Simulation summary

PdN2Se in Cmcm
functional: r2SCAN+rVV10
4d-projected electron count per Pd site in the occupied bands: 9.0
EF-referenced center of mass of the occupied Pd 4d partial DOS: -2.88 eV
2p-projected electron count per N site in the occupied bands: 3.0
EF-referenced center of mass of the occupied N 2p partial DOS: -6.67 eV
4p-projected electron count per Se site in the occupied bands: 4.3
EF-referenced center of mass of the occupied Se 4p partial DOS: -3.38 eV

NiPd3Te2 in Ibam
functional: r²SCAN
3d-projected electron count per Ni site in the occupied bands: 8.9
EF-referenced center of mass of the occupied Ni 3d partial DOS: -1.71 eV
4d-projected electron count per Pd site in the occupied bands: 9.3
EF-referenced center of mass of the occupied Pd 4d partial DOS: -2.80 eV
5s-projected electron count per Te site in the occupied bands: 1.8
EF-referenced center of mass of the occupied Te 5s partial DOS: -12.37 eV

SnSbO2Br in Cmcm
functional: r²SCAN
5s-projected electron count per Sn site in the occupied bands: 1.8
barycentre of the filled part of the Sn 5s band referenced to the valence band edge Ev: -4.44 eV
5p-projected electron count per Sn site in the occupied bands: 1.1
barycentre of the filled part of the Sn 5p band referenced to the valence band edge Ev: -3.88 eV
5s-projected electron count per Sb site in the occupied bands: 1.6
barycentre of the filled part of the Sb 5s band referenced to the valence band edge Ev: -7.17 eV

HoPS4 in I41/acd
functional: r²SCAN
5d-projected electron count per Ho site in the occupied bands: 1.7
3p-projected electron count per P site in the occupied bands: 2.8
3p-projected electron count per S site in the occupied bands: 4.6
barycentre of the filled part of the S 3p band referenced to the valence band edge Ev: -2.34 eV

α-CeAl3
functional: r²SCAN
5d-projected electron count per Ce site in the occupied bands: 2.6
EF-referenced center of mass of the occupied Ce 5d partial DOS: -1.91 eV
4f-projected electron count per Ce site in the occupied bands: 1.1
EF-referenced center of mass of the occupied Ce 4f partial DOS: -0.25 eV
3p-projected electron count per Al site in the occupied bands: 2.0
EF-referenced center of mass of the occupied Al 3p partial DOS: -2.75 eV

LaMn6Ge6 in Immm
functional: r²SCAN
5d-projected electron count per La site in the occupied bands: 2.6
EF-referenced center of mass of the occupied La 5d partial DOS: -3.33 eV
4f-projected electron count per La site in the occupied bands: 0.2
EF-referenced center of mass of the occupied La 4f partial DOS: -2.00 eV
3d-projected electron count per Mn site in the occupied bands: 5.7
EF-referenced center of mass of the occupied Mn 3d partial DOS: -2.91 eV

Ti6NiPd5 in C2/m
functional: r²SCAN
3d-projected electron count per Ti site in the occupied bands: 2.8
EF-referenced center of mass of the occupied Ti 3d partial DOS: -1.81 eV
3d-projected electron count per Ni site in the occupied bands: 8.8
EF-referenced center of mass of the occupied Ni 3d partial DOS: -2.07 eV
4d-projected electron count per Pd site in the occupied bands: 9.2
EF-referenced center of mass of the occupied Pd 4d partial DOS: -3.93 eV

Sr6MgZn in I4/mmm
functional: r²SCAN
3d-projected electron count per Zn site in the occupied bands: 10
EF-referenced center of mass of the occupied Zn 3d partial DOS: -7.05 eV

Cs2RbAg3Sb2 in R-3m
functional: r2SCAN+rVV10
5s-projected electron count per Sb site in the occupied bands: 1.7
barycentre of the filled part of the Sb 5s band referenced to the valence band edge Ev: -8.19 eV
5p-projected electron count per Sb site in the occupied bands: 4.4
barycentre of the filled part of the Sb 5p band referenced to the valence band edge Ev: -1.04 eV

Eu2InNbO6 in P21/c
functional: r²SCAN
5d-projected electron count per Eu site in the occupied bands: 0.9
barycentre of the filled part of the Eu 5d band referenced to the valence band edge Ev: -5.84 eV
4f-projected electron count per Eu site in the occupied bands: 6.8
barycentre of the filled part of the Eu 4f band referenced to the valence band edge Ev: -0.17 eV
5s-projected electron count per In site in the occupied bands: 0.5
barycentre of the filled part of the In 5s band referenced to the valence band edge Ev: -8.67 eV

C6H10EuN3O11P2 in C2/c
functional: r2SCAN+rVV10
5d-projected electron count per Eu site in the occupied bands: 1.2
barycentre of the filled part of the Eu 5d band referenced to the valence band edge Ev: -3.98 eV
4f-projected electron count per Eu site in the occupied bands: 6.1
barycentre of the filled part of the Eu 4f band referenced to the valence band edge Ev: -0.92 eV
2p-projected electron count per C site in the occupied bands: 2.6
barycentre of the filled part of the C 2p band referenced to the valence band edge Ev: -5.24 eV

Zr8Ga4CN3 in P-3m1
functional: r²SCAN
4d-projected electron count per Zr site in the occupied bands: 2.8
EF-referenced center of mass of the occupied Zr 4d partial DOS: -2.75 eV
4s-projected electron count per Ga site in the occupied bands: 1.2
EF-referenced center of mass of the occupied Ga 4s partial DOS: -6.08 eV
4p-projected electron count per Ga site in the occupied bands: 2.2
EF-referenced center of mass of the occupied Ga 4p partial DOS: -2.27 eV

EuPdPb2 in Cmcm
functional: r²SCAN
5d-projected electron count per Eu site in the occupied bands: 1.5
EF-referenced center of mass of the occupied Eu 5d partial DOS: -3.14 eV
4f-projected electron count per Eu site in the occupied bands: 6.9
EF-referenced center of mass of the occupied Eu 4f partial DOS: -0.36 eV
4d-projected electron count per Pd site in the occupied bands: 9.3
EF-referenced center of mass of the occupied Pd 4d partial DOS: -3.07 eV

Rh3In4 in R-3m
functional: r²SCAN
4d-projected electron count per Rh site in the occupied bands: 8.5
EF-referenced center of mass of the occupied Rh 4d partial DOS: -2.17 eV
5s-projected electron count per In site in the occupied bands: 1.0
EF-referenced center of mass of the occupied In 5s partial DOS: -6.26 eV
5p-projected electron count per In site in the occupied bands: 1.9
EF-referenced center of mass of the occupied In 5p partial DOS: -3.53 eV

Hf2NiRuSb2 in I-42d
functional: r²SCAN
5s-projected electron count per Sb site in the occupied bands: 1.5
barycentre of the filled part of the Sb 5s band referenced to the valence band edge Ev: -10.30 eV
5p-projected electron count per Sb site in the occupied bands: 3.6
barycentre of the filled part of the Sb 5p band referenced to the valence band edge Ev: -3.75 eV

LiTaO3 in P4/mbm
functional: r²SCAN
5d-projected electron count per Ta site in the occupied bands: 2.3
barycentre of the filled part of the Ta 5d band referenced to the valence band edge Ev: -3.90 eV
2p-projected electron count per O site in the occupied bands: 5.0
barycentre of the filled part of the O 2p band referenced to the valence band edge Ev: -2.41 eV

LaAgInGa2 in I-4m2
functional: r²SCAN
5s-projected electron count per In site in the occupied bands: 1.0
EF-referenced center of mass of the occupied In 5s partial DOS: -6.40 eV
5p-projected electron count per In site in the occupied bands: 2.1
EF-referenced center of mass of the occupied In 5p partial DOS: -3.50 eV
4s-projected electron count per Ga site in the occupied bands: 1.1
EF-referenced center of mass of the occupied Ga 4s partial DOS: -6.93 eV

Ag3CuRh2O6 in C2/m
functional: r2SCAN+U
4d-projected electron count per Ag site in the occupied bands: 9.7
EF-referenced center of mass of the occupied Ag 4d partial DOS: -3.83 eV
3d-projected electron count per Cu site in the occupied bands: 9.1
EF-referenced center of mass of the occupied Cu 3d partial DOS: -4.64 eV
4d-projected electron count per Rh site in the occupied bands: 7.2
EF-referenced center of mass of the occupied Rh 4d partial DOS: -2.47 eV

La4InSnN in Cmcm
functional: r²SCAN
5p-projected electron count per In site in the occupied bands: 2.3
EF-referenced center of mass of the occupied In 5p partial DOS: -1.00 eV
5s-projected electron count per Sn site in the occupied bands: 1.4
EF-referenced center of mass of the occupied Sn 5s partial DOS: -7.00 eV
5p-projected electron count per Sn site in the occupied bands: 3.1
EF-referenced center of mass of the occupied Sn 5p partial DOS: -1.61 eV

Fr3SiTe3 in C2/m
functional: r2SCAN+rVV10
3p-projected electron count per Si site in the occupied bands: 2.5
5s-projected electron count per Te site in the occupied bands: 1.8
barycentre of the filled part of the Te 5s band referenced to the valence band edge Ev: -9.94 eV
5p-projected electron count per Te site in the occupied bands: 4.9
barycentre of the filled part of the Te 5p band referenced to the valence band edge Ev: -1.15 eV

V4MoAl in P4/mmm
functional: r²SCAN
3d-projected electron count per V site in the occupied bands: 3.9
EF-referenced center of mass of the occupied V 3d partial DOS: -1.68 eV
4d-projected electron count per Mo site in the occupied bands: 5.4
EF-referenced center of mass of the occupied Mo 4d partial DOS: -2.26 eV
3p-projected electron count per Al site in the occupied bands: 2.5
EF-referenced center of mass of the occupied Al 3p partial DOS: -3.00 eV

Ba2GaSbO6 in Fm-3m
functional: r²SCAN
5s-projected electron count per Sb site in the occupied bands: 0.7
barycentre of the filled part of the Sb 5s band referenced to the valence band edge Ev: -8.07 eV
5p-projected electron count per Sb site in the occupied bands: 1.1
barycentre of the filled part of the Sb 5p band referenced to the valence band edge Ev: -4.57 eV
2p-projected electron count per O site in the occupied bands: 5.2
barycentre of the filled part of the O 2p band referenced to the valence band edge Ev: -1.85 eV

DyFe2Si2 in I4/mmm
functional: r²SCAN
5d-projected electron count per Dy site in the occupied bands: 2.4
EF-referenced center of mass of the occupied Dy 5d partial DOS: -2.91 eV
3d-projected electron count per Fe site in the occupied bands: 6.8
EF-referenced center of mass of the occupied Fe 3d partial DOS: -2.77 eV
3p-projected electron count per Si site in the occupied bands: 3.1
EF-referenced center of mass of the occupied Si 3p partial DOS: -3.48 eV

SrMoN3 in P1
functional: r²SCAN
4d-projected electron count per Mo site in the occupied bands: 3.9
barycentre of the filled part of the Mo 4d band referenced to the valence band edge Ev: -4.13 eV
2p-projected electron count per N site in the occupied bands: 4.0
barycentre of the filled part of the N 2p band referenced to the valence band edge Ev: -3.28 eV

Fe2Ti3V(PO4)6 in P1
functional: r2SCAN+U
3p-projected electron count per P site in the occupied bands: 1.0
barycentre of the filled part of the P 3p band referenced to the valence band edge Ev: -7.75 eV
2p-projected electron count per O site in the occupied bands: 5.0
barycentre of the filled part of the O 2p band referenced to the valence band edge Ev: -5.51 eV

Ca2Au6Ge in P-3m1
functional: r²SCAN
5d-projected electron count per Au site in the occupied bands: 9.8
EF-referenced center of mass of the occupied Au 5d partial DOS: -4.57 eV
4s-projected electron count per Ge site in the occupied bands: 1.7
EF-referenced center of mass of the occupied Ge 4s partial DOS: -8.84 eV
4p-projected electron count per Ge site in the occupied bands: 3.3
EF-referenced center of mass of the occupied Ge 4p partial DOS: -3.73 eV

Nb in P63/mmc
functional: r²SCAN
4d-projected electron count per Nb site in the occupied bands: 4.2
EF-referenced center of mass of the occupied Nb 4d partial DOS: -1.73 eV

Y2Ir3Ga9 in Cmcm
functional: r²SCAN
4p-projected electron count per Ga site in the occupied bands: 2.1
EF-referenced center of mass of the occupied Ga 4p partial DOS: -3.94 eV

La3Cu4P4 in Immm
functional: r²SCAN
3p-projected electron count per P site in the occupied bands: 3.8
EF-referenced center of mass of the occupied P 3p partial DOS: -4.19 eV

La3Ga in P21/m
functional: r²SCAN
4p-projected electron count per Ga site in the occupied bands: 2.0
EF-referenced center of mass of the occupied Ga 4p partial DOS: -1.42 eV

Sc5MgGa4 in P4/mmm
functional: r²SCAN
3d-projected electron count per Sc site in the occupied bands: 2.0
EF-referenced center of mass of the occupied Sc 3d partial DOS: -1.71 eV
4s-projected electron count per Ga site in the occupied bands: 1.2
EF-referenced center of mass of the occupied Ga 4s partial DOS: -6.72 eV
4p-projected electron count per Ga site in the occupied bands: 2.4
EF-referenced center of mass of the occupied Ga 4p partial DOS: -2.62 eV

Bi3AsO7 in C2221
functional: r²SCAN
6s-projected electron count per Bi site in the occupied bands: 1.8
barycentre of the filled part of the Bi 6s band referenced to the valence band edge Ev: -8.47 eV
6p-projected electron count per Bi site in the occupied bands: 1.3
barycentre of the filled part of the Bi 6p band referenced to the valence band edge Ev: -4.35 eV
4s-projected electron count per As site in the occupied bands: 0.7
barycentre of the filled part of the As 4s band referenced to the valence band edge Ev: -10.21 eV